HSE06 (partly with r²SCAN force constants) + T-matrix and Boltzmann transport gives Ge$_\text{P}$ in zinc-blende gallium phosphide (charge -1, no free-carrier scattering, 1e20 defects/cm³, 300 K, relaxation-time approximation) (remark: the same calculation in r2SCAN missed its lab check on dopants that give free carriers; the defect's scattering is probably a little low) a cut-off frequency below which phonon modes account for 50% of the lattice heat conduction of 1.8 THz and a Λ$_{ph}$ at 50% cumulative κ$_{ph}$ of 680 nm.
B2GP-PLYP-D3(BJ)//ωB97X-D3(BJ) predicts that gaseous MoO(Me-amd)2 (name: bis(N,N'-dimethylacetamidinato)oxomolybdenum) (remark: not checked against measurements) has a vertical IE of 5.65 eV and an ionization energy (adiabatic) of 5.52 eV.
RPBE//r²SCAN+rVV10 gives Si(111)(2×2) + 7.8 H/nm², adsorbed on the bare adatom–rest-atom surface (1.53 nm² cell) (remark: a rebuilt layer, which a real surface needn't reach; r2SCAN+rVV10 missed its lab check on level shifts) a ΔE$_{vac}$ vs. the unmodified surface (referenced to the potential deep in the slab) of -0.22 eV.
transition-state theory on RPBE with r²SCAN+rVV10's prefactor gives a single Rh adatom on clean TaC(100) (remark: the same calculation in r2SCAN+rVV10 missed its lab check on barriers) a single-path hopping rate in the most favorable direction at 25 °C of 60000 s⁻¹, a single-path hopping rate in the most favorable direction at 100 °C of 1.4e+06 s⁻¹, a single-path hopping rate in the most favorable direction at 250 °C of 5.3e+07 s⁻¹ and a single-path hopping rate in the most favorable direction at 400 °C of 3.9e+08 s⁻¹.